Calculated properties

monoclinic P21/c ZrO₂ co-doped with Ba (6.25%) and Mo (6.25%) on the cation sublattice, σ = 0, single SQS configuration, Zr₂₈Ba₂Mo₂O₆₄ / r²SCAN (remark: not checked against measurements; the monoclinic phase is strongly distorted) / shortest edge of the pseudocubic cell: 5.195 Å / middle edge of the pseudocubic cell: 5.219 Å / longest edge of the pseudocubic cell: 5.467 Å
dimerized Si(100) slab (2×1 reconstruction, one terminal H per dimer atom), band of the antisymmetric C-H stretch of CH3 bonded to N (the higher in wavenumber of 2 such; one mode per cell) at the reacting site after the step Si-H* + Hf(NEtMe)4 → Si-Hf(NEtMe)3* + HNEtMe, 1.2 nm² per periodic cell / PBEsol (remark: not checked against measurements; the product may have lower forms; rough, from few k-points) / infrared intensity (per cell, summed over both in-plane directions): 20 km/mol
amorphous phase of Mo₆₅O₃₅, amorphized by a melt-quench cycle / LDA on PBEsol geometries (remark: a learned potential made the glass) / density of states at the Fermi level: 0.55 states/(eV atom)
PtF3 adsorbed on Si-terminated PtSi(011) (axes b < a < c) / detailed balance with unit sticking on rev-vdW-DF2 (remark: this method missed its lab check on binding energies; some starts fell apart, so it may be short-lived) / log10 of the desorption rate constant in s⁻¹ (200 °C): -37.3 / log10 of the desorption rate constant in s⁻¹ (300 °C): -27.8 / log10 of the desorption rate constant in s⁻¹ (400 °C): -21.1
silicon nitride wet-etch step in which water, aided by H₃PO₄, cleaves the Si-N bond of the model cluster Si(NH₂)₂(OH)-N(SiH₃)₂ in aqueous solution, 3 added explicit waters, c(etchant) = 1 mol/L, along the associative path / B3LYP-D4/C-PCM (remark: this method missed its lab check; probably overstates the barrier, as another protonated group would leave first; ωB97M-V's Si-N barriers are far below those from measured etch rates) / Gibbs energy rise at 25 °C (between the two points that set ωB97M-V's barrier): 61.9 kJ/mol
reaction Mo((CH3)3CNH2)((CH3)3CN)N* → Mo((CH3)3CN)N* + (CH3)3CNH2* on Mo/N-terminated β-Mo2N(001) / harmonic transition-state theory on RPBE//rev-vdW-DF2 / log10 of the forward rate constant in s⁻¹ (200 °C): 3.7 / log10 of the forward rate constant in s⁻¹ (300 °C): 5.5 / log10 of the forward rate constant in s⁻¹ (400 °C): 6.7
hydroxylated α-Al₂O₃(0001) surface with 15.3 bridging OH groups per nm², C atom (in C4H13N2Si; bonded to 3 H and N; one of 4 alike) of the adsorbed product of the step O-H* + SiH(NMe2)3 → O-SiH(NMe2)2* + HNMe2, adsorbed at a surface density of 0.73 × 10¹⁴ per cm² / HSE06 ΔSCF on r2SCAN+rVV10 geometries (remark: its lab check passed, but had no case like this; the product may have lower forms) / core-level C 1s binding energy (from the vacuum level of the adsorbate-free surface, calibrated to one measured line): 290.31 eV
rearranged F-bearing amorphous SiO₂ surface at an adsorbed HF coverage of 5.5 nm⁻², 1.45 nm² slab cell / r2SCAN+rVV10 (remark: a rebuilt layer, which a real surface needn't reach; from a provisional projection; one patch of a glass that a learned potential made) / mean H-O ICOHP (added H bonded to 1 O): -9.29 eV / mean H-O bond order ICOBI (added H bonded to 1 O): 0.75
gas-phase reaction BH2N(C(CH3)(NCH3))(CH3) → CH3NC(CH3)NCH2 + BH3 / optB88-vdW//PBE0-D3(BJ) (remark: the same calculation in ωB97M-V missed its lab check on main-group barriers; the saddle lies below the separated products) / activation enthalpy at 298 K (one step): 122.0 kJ/mol
monoclinic HfO₂, N interstitial next to the N interstitial, lowest formation energy configuration for each q / HSE06 (remark: not checked against measurements) / transition level above the valence band top at a hydrostatic volume change of -1.5% (+4/+2): 1.065 eV / transition level above the valence band top at a hydrostatic volume change of +1.5% (+4/+2): 1.017 eV / transition level above the valence band top at -2% biaxial strain in the (001) plane (+4/+2): 0.998 eV / transition level above the valence band top at +2% biaxial strain in the (001) plane (+4/+2): 1.139 eV / transition level above the valence band top at -1% strain under uniaxial stress along [100] (+4/+2): 1.026 eV / transition level above the valence band top at +1% strain under uniaxial stress along [100] (+4/+2): 1.042 eV
amorphous 1:1:4 indium-gallium-zinc oxide, O atom (bonded to 1 Ga and 2 Zn; 3.20 Å from the defect) at an O vacancy (charge +2; the missing O was bonded to 2 In and 2 Zn; nearest metals Zn at 2.4 Å, In at 2.4 Å, In at 2.4 Å, Zn at 2.9 Å and Zn at 3.4 Å) / r²SCAN (remark: such values missed their lab check; a learned potential made the glass; the sign means little, as η is near 1) / quadrupole coupling C_Q of ¹⁷O: 3.11 MHz / field-gradient asymmetry η: 0.96
atomic O adsorbate/Mo(321) system / rev-vdW-DF2 (remark: this method missed its lab check) / formation energy (against H2O(g) and H2(g)): -1.82 eV
orthorhombic (Pca2_1) Hf₀.₅Zr₀.₅O₂(111) ferroelectric capacitor with Ru(0001) electrodes at zero bias, 6 cation planes thick, ordered alloy, hcp Ru strained to fit the film, abrupt single-domain model, polarization counted from cubic fluorite, with 1/2 O removed and 1/2 N added for each outermost cation at its top interface / r2SCAN+rVV10 (remark: not checked against measurements) / difference between the polarities in the two interfaces' mean electron barrier (polarized up minus down): -0.15 eV / energy difference between the polarities (polarized up minus down): -0.25 J/m² / voltage on the top electrode that makes both polarities equally stable (to first order): 0.38 V
reaction CH3C* → CH3* + C* on Si-terminated hexagonal MoSi2(10-11) / rev-vdW-DF2 (remark: not checked against measurements) / reaction energy (each species adsorbed separately): -0.08 eV
amorphous MoO₃ with 4.1 OH/nm² (model of the native oxide on Mo), reaction [C4H9S]* + HfCl4 → Cl* + [C4H9S]HfCl3 at a full inhibitor layer of butanethiol (bound by BuSH + OH* → C4H9S* + H2O; 4.1 per nm²), in-plane cell area 1.46 nm² / optB88-vdW//r2SCAN+rVV10 (remark: not checked against measurements; one patch of a glass that a learned potential made; the separated products may be too high) / reaction energy (from the separated reactants to the separated products): 1.10 eV
CsCl-type IrAl(110) / 4 atomic planes of bcc Ta(110) / CsCl-type IrAl(110) junction, bottom/middle/top, surface cell ratio 4:6:4, ε_max = 3.1%, in-plane rotation of close-packed rows between adjacent crystals 16° (lower interface), 16° (upper interface) / r²SCAN (remark: an idealized interface) / net Bader charge per area of the lower IrAl: -3.8 e/nm² / net Bader charge per area of the Ta: 7.6 e/nm² / net Bader charge per area of the upper IrAl: -3.8 e/nm²
a single Cu adatom on Ru(0001) with W in a quarter of its top layer / transition-state theory on RPBE with r2SCAN+rVV10's prefactor (remark: not checked against measurements; the added element's arrangement is assumed; only a scale, as the barrier is under 3 kT) / rate per path of hopping in the easiest direction (250 °C): 1.2e+11 s⁻¹ / rate per path of hopping in the easiest direction (400 °C): 2.2e+11 s⁻¹
C54 TiSi2(001) with 8.3 C atoms per nm², deposited at random and annealed, mean of 2 samples, 157 Å² surface cell, with a the shortest axis and c the longest / r²SCAN (remark: not checked against measurements; the bare face reconstructs in this cell) / fraction of reflected electrons that keep their in-plane wavevector: 0.27 / fraction of electrons reflected into another band: 0.56
monoclinic ZrO2 in P21/c, C on O's site next to N on O's site, in its lowest form at each charge / HSE06 (remark: not checked against measurements) / lowest principal value of the elastic dipole (positive if it expands the crystal) (charge +1, Fermi level at the valence band top): -4.3 eV / middle principal value of the elastic dipole (positive if it expands the crystal) (charge +1, Fermi level at the valence band top): 2.6 eV / highest principal value of the elastic dipole (positive if it expands the crystal) (charge +1, Fermi level at the valence band top): 5.2 eV
reaction Rh(cod)(Cp)* → Rh(cyclo[CH2CH2CHCHCH2CHCHCH])(Cp)* + H* on Rh(211), cod: 1,5-cyclooctadiene / optB88-vdW//rev-vdW-DF2 (remark: the same calculation in rev-vdW-DF2 missed its lab check) / activation barrier from the adsorbed reactant: 0.51 eV / energy of the transition state relative to the gas-phase reactant: -2.55 eV
InGaZnO₄ in the amorphous phase, O atom (bonded to 2 Ga and 2 Zn; 2.80 Å from the defect) at an O vacancy holding one H (charge +1; as H on metal; the missing O was bonded to 1 In, 1 Ga and 2 Zn; nearest metals Zn at 2.1 Å, Ga at 2.1 Å, In at 2.1 Å, Zn at 2.3 Å and Zn at 3.3 Å) / HSE06 on r2SCAN geometries (remark: such values missed their lab check; a learned potential made the glass) / quadrupole coupling C_Q of ¹⁷O: -3.03 MHz
B4 Al₀.₆₇Sc₀.₃₃N with 2.08% P occupancy of the anion site, σ = 0, single SQS configuration, Al₃₂Sc₁₆PN₄₇ / LDA / static permittivity perpendicular to c (at fixed strain): 10.06 / static permittivity along c (at fixed strain): 14.27
clean InP(110), Cl atom (bonded to In of the surface) of the adsorbed product of the step MoO2Cl2 → MoO2Cl* + Cl*, adsorbed at a surface density of 0.68 × 10¹⁴ per cm² / r2SCAN+rVV10 (remark: the product may have lower forms) / bond length Cl-In (to the surface): 2.38 Å / height above the adsorbate-free surface's top heavy atom: 1.7 Å
gaseous FeF(CO)4⁺, quintet, cation of: tetracarbonylfluoroiron / B2GP-PLYP-D3(BJ)//ωB97X-D3(BJ) (remark: a ground state's spin is unsure) / electronic energy of the singlet relative to the quintet: 0.19 eV / electronic energy of the triplet relative to the quintet: 0.49 eV